{"compound": "ZrScF₇", "space_group": "Cmcm, #63", "method": "DFT-HSE06", "calculated min. direct gap [eV]": 7.82}